- osmium oxide OsO3 in Pm-3m: r²SCAN (remark: doubtful) electronic density of states near the Fermi level (within about 0.4 eV) 0.343 states/eV per atom
- tungsten aluminum molybdenum nitride W3AlMo2N6 in Cm, neutral vacant nitrogen site (next to 1 Al, 1 Mo and 4 W), 36-atom supercell: PBE electronic density of states near the Fermi level (within about 0.4 eV) 0.344 states/eV per atom